Calculated properties

hydroxylated m-HfO2(-111) with 2.3 terminal and 2.3 bridging OH groups per nm², reaction O-H* + SiH2(NEt2)2 → O-SiH2(NEt2)* + HNEt2 (first ligand exchange), 1.31 nm² cell | r²SCAN+rVV10 (remark: the reference surface relaxed to a lower form) | r(Si-O), bond formed, in the product geometry: 1.67 angstrom
Cl on O's site in amorphous In-Ga-Zn oxide (In:Ga:Zn = 2:1:1) | r2SCAN (remark: a learned potential made the glass; not checked against measurements) | std. dev. of ΔE_r among sites (O vacancy filling, reactant ½Cl2, charge state 0 to +1, Fermi level at the CB minimum): 0.56 eV | std. dev. of ΔE_r among sites (O vacancy filling, reactant ½Cl2, charge state +2 to +1, Fermi level at the CB minimum): 0.67 eV